Simulation summary

- CuAlZrS<sub>4</sub> (copper aluminum zirconium sulfide) [Imma]: r2SCAN shifted to the HSE06 gap theoretical onset energy in excess of the band gap E<sub>g</sub> 0.06 eV, photon energy hν at the 10 per micron onset of direct absorption 2.37 eV, α<sub>dir</sub>(589 nm) 8.6 per μm, photovoltaic efficiency limit of a 0.5 μm film from direct optical transitions 27.5 %
- Cs<sub>3</sub>Y<sub>2</sub>BiSe<sub>6</sub> (cesium yttrium bismuth selenide) [C2/m]: r2SCAN shifted to the HSE06 gap+SOC theoretical onset energy in excess of the band gap E<sub>g</sub> 0.03 eV, photon energy hν at the 10 per micron onset of direct absorption 2.74 eV, α<sub>dir</sub>(589 nm) 0.00 per μm, photovoltaic efficiency limit of a 0.5 μm film from direct optical transitions 8.7 %